DFT results

LDA run on RbNaTlBi (R3m) (remark: doubtful: it includes the strain energy of another functional's geometry) finished: formation energy per atom = -0.31 eV atom⁻¹
PBEsol run on TaNb (R-3m) finished: formation energy per atom = 0.12 eV atom⁻¹
LDA run on CaC2N2S2 (#15) (remark: doubtful: it includes the strain energy of another functional's geometry) finished: formation energy per atom = -0.50 eV atom⁻¹
PBEsol run on Ta2MoPd (#123) finished: formation energy per atom = -0.21 eV atom⁻¹
mBEEF run on thallium(I) trithiocarbonate (Tl2CS3) (#15) (remark: doubtful: it includes the strain energy of another functional's geometry) finished: formation energy per atom = -0.14 eV atom⁻¹; vs observed: Tl2CS3 (phase not stated): formation enthalpy -87.9 kJ/mol (298 K)
rev-vdW-DF2 run on Sb3AsS6 (#26), 2D slab, 1L nanosheet (remark: doubtful: it includes the strain energy of another functional's geometry) finished: formation energy per atom = -0.20 eV atom⁻¹
HSE06 run on ordered Ge0.375Sn0.375Si0.25 (#8) (remark: doubtful: it includes the strain energy of another functional's geometry) finished: formation energy per atom = 0.07 eV atom⁻¹
HSE06 run on TaNb2C2 (#166) (remark: doubtful: it includes the strain energy of another functional's geometry) finished: formation energy per atom = -0.73 eV atom⁻¹
r2SCAN run on InGa3Al2N3AsP2 (#1) finished: formation energy per atom = -0.35 eV atom⁻¹
PBEsol run on TlMnSbI6 (#149) finished: formation energy per atom = -0.59 eV atom⁻¹
TM run on Sc2Ir (#227) (remark: doubtful: it includes the strain energy of another functional's geometry) finished: formation energy per atom = -0.67 eV atom⁻¹
PBEsol run on CuAlSeTe (Cc) finished: formation energy per atom = -0.43 eV atom⁻¹